{"formula": "CsB(OH)4·2H2O", "sg": "C2", "xc": "r²SCAN", "calculated band gap [eV]": 5.8}
{"formula": "orthorhombic Ca2Si", "expt.": "band gap = 0.9 eV (298 K)", "xc": "r²SCAN", "calculated band gap [eV]": 0.5}
{"formula": "KNaTe", "sg": "P4/nmm", "xc": "HSE", "calculated band gap [eV]": 2.9}
{"formula": "Na4CaP6O18", "sg": "C2/c", "xc": "HSE", "calculated band gap [eV]": 7.4}
{"formula": "Ca7NiGe", "sg": "P-6m2", "xc": "GGA-PBEsol", "calculated band gap [eV]": 0.0}
{"formula": "PI3", "sg": "R-3", "xc": "HSE", "calculated band gap [eV]": 2.6}
{"formula": "SrTeI", "sg": "P2_1/c", "xc": "HSE", "calculated band gap [eV]": 1.1}
{"formula": "Ag2WO4", "sg": "P1", "expt.": "Ag2WO4 (β): optical gap = 2.93 eV (powder, UV-vis diffuse reflectance)", "xc": "HSE", "calculated band gap [eV]": 3.0}
{"formula": "SrRuCdH6", "sg": "F-43m", "xc": "HSE", "calculated band gap [eV]": 3.9}
{"formula": "Li5CdO3", "sg": "P2/m", "xc": "HSE", "calculated band gap [eV]": 1.2}
{"formula": "Na4BiH", "sg": "Cmc2_1", "xc": "HSE", "calculated band gap [eV]": 1.2}
{"formula": "PdAsP", "sg": "Cc", "expt.": "PdAsP (phase not stated): band gap = 0.45 eV (ceramic, thermal gap, from data above 550 K, resistivity vs temperature)", "xc": "r2SCAN+rVV10", "calculated band gap [eV]": 0.7}
{"formula": "SrBeAsH", "sg": "P3m1", "xc": "HSE", "calculated band gap [eV]": 2.2}
{"formula": "CuSbTe2", "sg": "R3m", "xc": "HSE", "calculated band gap [eV]": 0.6}
{"formula": "RbCrSnS4", "sg": "Pm", "xc": "r2SCAN+rVV10", "calculated band gap [eV]": 1.4}
{"formula": "SrInSn", "sg": "P63mc", "xc": "HSE", "calculated band gap [eV]": 0.0}
{"formula": "LiNbWO6", "sg": "R3", "xc": "r2SCAN+rVV10", "calculated band gap [eV]": 3.5}
{"formula": "Li2SrTiO4", "sg": "I-42m", "xc": "r²SCAN", "calculated band gap [eV]": 5.3}
{"formula": "Li2AgBiSe3", "sg": "Cc", "xc": "G0W0 with spin-orbit coupling", "calculated band gap [eV]": 2.2}
{"formula": "SrYO2I", "sg": "Cmcm", "xc": "HSE", "calculated band gap [eV]": 4.3}
{"formula": "In2ZrBr6", "sg": "I4/m", "xc": "HSE", "calculated band gap [eV]": 3.0}
{"formula": "Zr2ZnAl3", "sg": "R-3m", "xc": "r²SCAN", "calculated band gap [eV]": 0.0}
{"formula": "HgAlS2", "sg": "C2/m", "xc": "HSE", "calculated band gap [eV]": 3.0}
{"formula": "InNbO3", "sg": "Fd-3m", "xc": "HSE", "calculated band gap [eV]": 0.0}
{"formula": "Ra2BeF6", "sg": "Fm-3m", "xc": "HSE", "calculated band gap [eV]": 9.2}
{"formula": "PtSnS", "sg": "Pmn2_1", "xc": "HSE", "calculated band gap [eV]": 0.3}
{"formula": "CsNbB2O6", "sg": "Pmn2_1", "xc": "r²SCAN", "calculated band gap [eV]": 3.8}
{"formula": "SbOBr", "sg": "Pcca", "xc": "HSE", "calculated band gap [eV]": 3.4}
{"formula": "Mg3As2", "sg": "R-3c", "expt.": "Mg3As2 (cubic, Ia-3): band gap = 2.6 eV", "xc": "r²SCAN", "calculated band gap [eV]": 1.4}
{"formula": "LiNdTi2O6", "sg": "Pbcm", "xc": "r²SCAN", "remark": "4f levels left out", "calculated band gap [eV]": 3.1}
{"formula": "MgGa2As2S4", "sg": "R-3m", "xc": "HSE", "calculated band gap [eV]": 0.3}
{"formula": "GaGeTe2", "sg": "R3m", "xc": "HSE", "calculated band gap [eV]": 0.2}